DFT results

| formula | symmetry | system | theory | remark | result |
|---|---|---|---|---|---|
| Pb2SSe | Fmmm | - | GGA-PBEsol | - | volume per atom 27 Å^3/atom |
| Si7C | I-42m | B substituting for C, 1 in 8 | HSE06 | doubtful: it includes the strain energy of another functional's geometry | ΔE_sub 0.5 eV |
| Ti2Pd3 | Cmcm, #63 | (110)-oriented surface, 8.9 Å thin film | r²SCAN | - | work function Φ 3.9 eV |
| Zr2C | P-3m1, #164 | - | r²SCAN | - | compression modulus 125 GPa |
| GdSc3Cu16Ga4 | P-43m | - | PET-OMat-S (machine-learned potential) | - | compression modulus 109 GPa |
| Sr2SbBr | R-3m, #166 | (11-20)-oriented surface, 11.9 Å thin film | LAK | - | ionization energy 3.8 eV |
| La4Pt3Zn | Pmm2 | neutral Pt vacancy (site 1 of 3), 32-atom cell | GGA-PBEsol | - | DOS near E_F (about ±0.4 eV) 0.849 states/eV per atom |
| Fr2RbLuF6 | Fm-3m, #225 | (110)-oriented surface, 6.8 Å thin film | HISS | - | calculated band gap 7.6 eV |